Simulation summary

## 4H-SiC in P63mc, #186, substitutional B impurity at the Si site, 4H polytype, hexagonal (h) Si site, charge -1, no free-carrier scattering, 1e20 defects/cm³, averaged over directions
PBEsol (partly with r2SCAN force constants) + T-matrix and Boltzmann transport results
remark: the same calculation in r2SCAN missed its lab check on dopants that give free carriers; the defect's scattering is probably a little low
suppression of the phonon thermal conductivity at 300 K: 16 %
excess thermal resistivity at 300 K: 0.45 m K/kW